Calculated properties

MgCdSeS (I41md) | hybrid DFT (HSE06) | calculated band gap: 1.42 eV